First-principles data

compound, method, total energy change from the initial state [eV]
"Si: the Si(001) surface with 1 B, 1 C, 1 Si and 1 H added, structure 89db96", PBEsol, 0.14